Simulation summary

When P21/m AuAl(010) with one adsorbed H atom per cell (160 Å² surface cell, cell with β = 92°) is calculated with r²SCAN, the mean Al–H bond distance across the interface between added atoms and substrate is 1.59 Å.
We ran r²SCAN on θ-CuAl₂(001) (Al-terminated) with one H_ads per cell (surface unit cell of area 144 Å²) and found that its mean Al–H bond distance across the interface between added atoms and substrate is 1.76 Å.
We ran r²SCAN on (111)-oriented cubic L12 Al₃Zr at a coverage of one hydrogen adatom per cell (surface unit cell of area 116 Å²) and found that its mean Al–H bond distance across the interface between added atoms and substrate is 1.92 Å and its mean Zr–H bond distance across the interface between added atoms and substrate is 2.05 Å.
We ran r²SCAN on fcc Al(111) surface with one H adatom per surface cell (surface unit cell of area 111 Å²) and found that its mean Al–H bond distance across the interface between added atoms and substrate is 1.91 Å.